Simulation summary

ZrTi₂Hg in P4₂/mmc, no. 131 / DFT-PBEsol / formation energy -0.17 eV per atom
Sc₂NiB₂ in Cmmm, no. 65 / DFT-r2SCAN / density 4.59 g/cm³ / energy above competing phases 109 meV/atom / cohesive energy 5.64 eV/atom / states at Fermi level 0.47 per eV per atom
HfTiRe₂ in Fm3̄m, no. 225 / DFT-PBE / formation energy -0.29 eV per atom
Tl₂PbSe₃ in I4/mmm, no. 139 / anisotropic Eliashberg theory in PBEsol / superconducting temperature by anisotropic Eliashberg theory 4.4 K